Simulation summary

hexagonal C2HfSi (P63mc, #186) by HSE03 → computed bandgap 1.49 eV